Simulation summary

rev-vdW-DF2//r²SCAN+rVV10 gives the reaction Si2Cl6(g) → SiCl3* + SiCl3* (dissociative adsorption; the two halves go to the two atoms of one dimer) at whichever two nearby dimer atoms give the lowest path (bare Si and bare Si) on clean Si(001)-(2×1) (2.36 nm² simulation cell) (remark: not checked against measurements) a reaction energy (from the separated reactants to the product) of -2.72 eV.
PBEsol ΔSCF on r²SCAN+rVV10 geometries predicts that a surface Al atom (bonded to 6 Ni and 3 Al, and to O of the adsorbate; 0.2 Å above the adsorbate-free surface's top heavy atom; one of 2 alike) beside intact adsorbed Si(OEt)4 on pristine NiAl(110) (at a coverage of 1.08/nm²) (remark: its lab check passed, but had no case like this; partly dissociated, with a bond stretched by over 18%) has a core-level Al 2p3/2 binding-energy shift (relative to the substrate's own line) of 0.35 eV.
LAK on r²SCAN geometries gives an amorphous mixed oxide of indium, gallium and zinc in the atomic proportions 1:2:1 (in the absence of defects) (remark: such values missed their lab check; a learned potential made the glass) a mean size of the quadrupole coupling C_Q of ⁶⁷Zn (highest of 4 quenched samples) of 25.5 MHz, a scatter (1σ) of the mean size of the quadrupole coupling C_Q of ⁶⁷Zn (over 4 quenched samples) of 1.6 MHz, a mean size of the quadrupole coupling C_Q of ⁷¹Ga (mean over 4 quenched samples) of 16.5 MHz, a mean size of the quadrupole coupling C_Q of ⁷¹Ga (lowest of 4 quenched samples) of 15.6 MHz, a mean size of the quadrupole coupling C_Q of ⁷¹Ga (highest of 4 quenched samples) of 17.4 MHz and a scatter (1σ) of the mean size of the quadrupole coupling C_Q of ⁷¹Ga (over 4 quenched samples) of 0.9 MHz.
LAK on r²SCAN geometries gives an O atom (neighbours Zn at 1.92 Å (which has 4 O), Zn at 1.97 Å (5 O), Zn at 2.07 Å (5 O), In at 2.13 Å (5 O); 2.47 Å from the defect) at interstitial H (charge 0; as H on metal; nearest metals Zn at 1.8 Å, Ga at 2.0 Å, Zn at 2.7 Å, In at 3.1 Å and Ga at 3.1 Å) in InGaZnO4 (amorphous, quench rate = 270 K/ps) (remark: a learned potential made the glass; the structure isn't a minimum in HSE06; this form is never the stable one in HSE06) an isotropic ¹⁷O hyperfine coupling of -27.8 MHz, a principal ¹⁷O hyperfine value (smallest in size) of -13.2 MHz, a principal ¹⁷O hyperfine value (middle in size) of -13.7 MHz and a principal ¹⁷O hyperfine value (largest in size) of -56.4 MHz.
PBEsol (partly with r²SCAN force constants) + T-matrix and Boltzmann transport predicts that the Zn_Ga defect in monoclinic Ga2O3 (-1 charge state, tetrahedrally coordinated Ga site, defect density 1×10^20 cm^-3, without phonon-carrier scattering, cell with b < c < a) (remark: the same calculation in r2SCAN missed its lab check on dopants that give free carriers; the defect's scattering is probably a little low) has a lattice thermal conductivity at 300 K (along a) of 12.2 W/(m K), a lattice thermal conductivity at 300 K (along b) of 20.2 W/(m K) and a lattice thermal conductivity at 300 K (perpendicular to a and b) of 15.9 W/(m K).
ωB97X-D3(BJ) gives gaseous Si(SiH3)Cl3⁻ (doublet, anion of: trichloro(silyl)silane) a Si-Si distance of 2.328 Å, a shortest Si-Cl distance (center to ligand) of 2.119 Å, a longest Si-Cl distance (center to ligand) of 2.274 Å, a smallest Cl-Si-Cl angle (at the central atom) of 98 degrees, a largest Cl-Si-Cl angle (at the central atom) of 160 degrees and a smallest Cl-Si-Si angle (at the central atom) of 94 degrees.
a collision-limit estimate on ωB97M(2)//PBE0-D3(BJ) predicts that the gas-phase reaction Ni(vtms)(CO)3 → Ni(vtms)(CO)2 + CO (vtms: vinyltrimethylsilane) (remark: not checked against measurements) has a log10 of an upper bound on the high-pressure rate constant in s⁻¹ (200 °C) of 5.8, a log10 of an upper bound on the high-pressure rate constant in s⁻¹ (300 °C) of 7.9 and a log10 of an upper bound on the high-pressure rate constant in s⁻¹ (400 °C) of 9.3.
transition-state theory on r²SCAN+rVV10 gives 1-hexyne adsorbed on clean (110) facet of Mo (1.12 nm² periodic slab, gas held at 10 Pa) a log10 of the equilibrium fractional coverage by the intact molecule, ignoring reactions (250 °C) of 0.0.
transition-state theory on r²SCAN+rVV10 gives the reaction O-H* + MoCl5 → O-MoCl4* + HCl on non-crystalline TiO2 with 4.1 surface OH groups per square nanometer (1.46 nm² periodic slab, gas held at 10 Pa) (remark: this method missed its lab check on sticking probabilities; one patch of a glass that a learned potential made; with estimated vibrations) a log10 of the reverse rate constant in s⁻¹ (250 °C) of 4.1 and a log10 of the reaction probability per collision (250 °C) of 0.0.
r2SCAN predicts that 4H-SiC (4H in Ramsdell notation) has a top of the phonon bands (160-site supercell, without LO-TO splitting) of 956 cm-1.
ωB97M-V//ωB97X-D3(BJ) gives the gas-phase dissociative electron attachment e⁻ + ZnCl(OMe) → ZnCl + OCH3⁻ (remark: not checked against measurements) a thermochemical threshold energy at 0 K of 1.96 eV.
HSE06-D3(BJ)//r²SCAN+rVV10 gives the reaction O-H* + HfCl4 → O-HfCl3* + HCl at a full inhibitor layer of acetic acid (bound by AcOH + OH* → C2H3O2* + H2O; 0.7 per nm²) on SiOCH, modeled as methylated amorphous SiO2 with 2.8 Si-CH3 and 1.4 OH per nm² (1.45 nm² periodic slab model) (remark: not checked against measurements; one patch of a glass that a learned potential made; the slab may have a lower form) a transition-state energy (relative to the separated reactants) of 0.15 eV, an activation barrier (from the adsorbed state) of 1.30 eV, a shift of the transition-state energy by the inhibitor (inhibited less uninhibited surface, each at its best site) of 0.54 eV, a reaction energy (from the separated reactants to the adsorbed products) of -0.10 eV and a reaction energy (from the separated reactants to the separated products) of 0.17 eV.
r²SCAN + transition-state theory with r²SCAN vibrations gives interstitial Si in HfSi2 [Cmcm] (remark: this method missed its lab check on diffusion in compounds) a log10 of the defect's own diffusion coefficient in cm²/s at 300 °C (along a) of -8.9.
HSE06 on r²SCAN geometries gives an O atom (bonded to 2 In and 2 Zn at 1.99 to 2.25 Å) in amorphous mixed oxide of indium, gallium and zinc in the atomic proportions 4:1:1 (quenched sample no. 1, free of defects) (remark: such values missed their lab check; a learned potential made the glass; the sign means little, as η is near 1) a quadrupole coupling C_Q of ¹⁷O of -1.62 MHz.
r²SCAN+rVV10 predicts that layered hexagonal GaN doped with 41.7 cat% Sc, held flat (fully relaxed Ga28Sc20N48 supercell, one special quasi-random structure) has a lattice constant a of 3.488 Å and a lattice constant c of 4.515 Å.
HSE06-D3//r²SCAN+rVV10 gives N2O adsorbed on the fluorinated α-Al2O3(0001) surface with a bridging F density of 15.3 nm⁻² (0.73 intact molecules per nm²) (remark: not checked against measurements) an adsorption energy (negative if bound) of -0.18 eV.
LAK on r²SCAN geometries gives an O atom (bonded to 4 In at 2.14 to 2.20 Å) in amorphous mixed oxide of indium, gallium and zinc in the atomic proportions 3:1:1 (quenched sample no. 2, free of defects) (remark: such values missed their lab check; a learned potential made the glass; the sign means little, as η is near 1) a quadrupole coupling C_Q of ¹⁷O of -1.76 MHz.
PBEsol on r²SCAN geometries predicts that one impact of a neutral 50 eV Ar atom on clean (-111) surface of monoclinic HfO2 (incident along the normal, on a line that passes 0.83 Å from O 1.0 Å below the top and 1.46 Å from Hf 1.5 Å below the top, slab at 0 K, at the moment of the greatest force on the projectile) (remark: not checked against measurements; one trajectory, not a mean) has a potential energy (relative to the slab at rest and the projectile far away) of 21.42 eV.
r²SCAN-D4//ωB97X-D3(BJ) predicts that the gas-phase ligand-exchange reaction GeCl4 + AlI3 → GeCl3I + AlClI2 (remark: not checked against measurements) has an activation enthalpy at 298 K (from separated reactants, singlet path) of 33.0 kJ/mol.
ωB97M-V/C-PCM//B3LYP-D4 predicts that Hf–O bond cleavage in Hf(OH)2F-OHf(OH)3 (a cluster model of HfO2) by H3PO4 in aqueous solution (with 3 extra explicit water molecules and 1 M etchant, route where the new group first attaches to the metal) (remark: this method missed its lab check; includes the metal's uptake of water; the metal may hold too few waters; forms with a further bridge, which can be much lower, were left out) has a Gibbs energy of the reactant complex relative to the separated reactants (25 °C) of -116.5 kJ/mol, a Gibbs energy of the first transition state relative to the separated reactants (Hf-O forms, 25 °C) of -121.0 kJ/mol, a Gibbs energy of the first intermediate relative to the separated reactants (with the bond whole and a new group other than water on the metal, 25 °C) of -166.4 kJ/mol, a Gibbs energy of the second intermediate relative to the separated reactants (with the bond whole and a new group other than water on the metal, 25 °C) of -95.6 kJ/mol, a Gibbs energy of the third transition state relative to the separated reactants (Hf-O breaks, 25 °C) of -77.4 kJ/mol and a Gibbs energy of the product complex relative to the separated reactants (25 °C) of -100.6 kJ/mol.
HSE06 on r²SCAN geometries predicts that a Ga atom (bonded to 4 O; to 5 O without the defect; 2.37 Å from the defect) at an O vacancy (charge +2; the missing O was bonded to 4 Ga; nearest metals Ga at 1.9 Å, Ga at 2.1 Å, Ga at 2.2 Å, Ga at 2.4 Å and Ga at 3.6 Å) in amorphous Ga-Zn oxide (Ga:Zn = 5:1) (remark: such values missed their lab check; a learned potential made the glass) has a quadrupole coupling C_Q of ⁷¹Ga of 10.3 MHz.
ωB97M-V//ωB97X-D3(BJ) gives the gas-phase EI fragmentation pathway HfI3 + e⁻ → HfI2 + I⁺ + 2e⁻ (remark: not checked against measurements; includes a large, rough spin-orbit shift; spin-contaminated) a thermochemical threshold energy at 0 K of 13.79 eV.
rev-vdW-DF2 predicts that Ru(dmbd)(CO)2 adsorbed on Ru(10-11) (dmbd: 2,3-dimethylbutadiene) has a shortest bond from adsorbate Ru to surface Ru of 2.66 Å, a shortest bond from adsorbate C to surface Ru of 2.03 Å, a shortest bond from adsorbate O to surface Ru of 2.18 Å, a longest Ru-C bond length within the adsorbate of 2.26 Å, a longest C-C bond length within the adsorbate of 1.50 Å and a longest C-O bond length within the adsorbate of 1.31 Å.
HSE06//r²SCAN+rVV10 gives the removal of one surface atom as GeCl4(g) on initially clean Ge(100)-p(2×2) with buckled dimers after adsorption of 4.7 HCl molecules per nm² (in-plane supercell area: 1.28 nm2) (remark: not checked against measurements; a rebuilt layer, which a real surface needn't reach; an upper bound) a removal energy (at the easiest site found, with any ligands taken from the surface) of 2.90 eV.